We ran PET-MAD-S 1.6 (machine-learned potential) on the point defect Ga(Cd) in CdZn₃Se₃Te [R3m] (substitution level 1/4) and found that its substitution energy is 0.47 eV. We ran HSE06 on the point defect Ti(Sc) in SrScSb [I4/mmm] (substitution level 1/10) (remark: doubtful: it includes the strain energy of another functional's geometry) and found that its substitution energy is -1.04 eV. When the point defect Ir(Rh) in YRuRh₂C [Cmmm] (substitution level 1/12) is calculated with LDA (remark: doubtful: it includes the strain energy of another functional's geometry), the substitution energy is 0.22 eV. When the point defect Si(As) in InGa₅P₄As₂ [C222] (substitution level 1/4) is calculated with r2SCAN, the substitution energy is 1.69 eV.